orthorhombic NiPtGeSi (Pmm2, #25), at 5 GPa by DFT-PBEsol => density of states within about 0.2 eV of the Fermi energy 0.240 states/eV per atom, ⟨v_F⟩ 6.349 10⁵ m/s
Ga3BP3As (Amm2) by PET-OMat-S (machine-learned potential) => elastic Debye temperature θ_D 440.1 K
trigonal Pb6SSeTe4 (P3m1, #156) by rVV10 => theoretical bandgap 0.59 eV
tetragonal MgSeO4 (magnesium selenate) (I-4, #82) by r2SCAN+D3(BJ) => theoretical bandgap 4.91 eV
orthorhombic Pt2Nb (Immm, #71) by optB86b-vdW => density of states within about 0.2 eV of the Fermi energy 0.561 states/eV per atom, ⟨v_F⟩ 6.065 10⁵ m/s
tetragonal Cu2SrSe2 (I4/mmm, #139) by PET-MAD-S 1.6 (machine-learned potential) => formation energy -0.98 eV per atom
tetragonal Ir2Ti2La (I4/mmm, #139) by DFT-PBEsol => wavenumber of the lowest-lying optical phonon at the Brillouin zone centre (negative if imaginary) 94.80 cm-1, phonon-limited basal-plane resistivity at 300 K 34.13 μΩ·cm, phonon-limited electrical resistivity ρ_c at 300 K 58.67 μΩ·cm, λ_e-ph 0.427, mean free path of electrons at 300 K 3.716 nm
Hg5SSeTe3 (R3m) by HISS => volume 31.6 Å³ per atom
cubic ordered Hf0.5Ti0.5W2 (F-43m, #216) by hybrid DFT (HSE06) => theoretical bandgap 0.00 eV
triclinic VNb5Hf2S12 (P1, #1) by DFT-PBEsol => S-wave velocity of the polycrystalline material 2.920 km s⁻¹, elastic Debye temperature θ_D 354.3 K
Zr7Cr (Cmmm) by MS1 => density of states within about 0.2 eV of the Fermi energy 1.248 states/eV per atom
monoclinic ordered Cu5Sn0.5Ge0.5 (C2/m, #12) by DFT-PBEsol => density of states within about 0.4 eV of the Fermi energy 0.292 states/eV per atom, largest normal-mode wavenumber at the simulation cell's Brillouin-zone center 244.2 cm-1, excess enthalpy over a mechanical mixture of Cmmm Cu5Ge and Cmmm Cu5Sn 7.114 meV per atom